Calculated properties

HSE06 run on CsTaO3 in Fd-3m finished: computed Eg = 4.6 eV
HSE06 run on ordered ZnSe0.25S0.75 in P-43m, #215 finished: computed Eg = 3.0 eV